First-principles data

Calculations on Al2BaSiSe6 (P1) with HSE06 yield a distance from Ba to its farthest first-shell neighbor of 3.882 Å. Calculations on BaCaGa4O8 (Imm2) with r2SCAN yield a distance from Ba to its farthest first-shell neighbor of 3.024 Å. Calculations on BaCuBSe3 (C2/m) (at 6 GPa) with HSE06 yield a distance from Ba to its farthest first-shell neighbor of 4.127 Å and a relative volume change of -15.26 %. Calculations on Ba2GeSe4 (Ama2) (-2.4% biaxial strain in the (001) plane) with r2SCAN yield a distance from Ba to its farthest first-shell neighbor of 3.945 Å and a (001) out-of-plane strain of 1.862 %.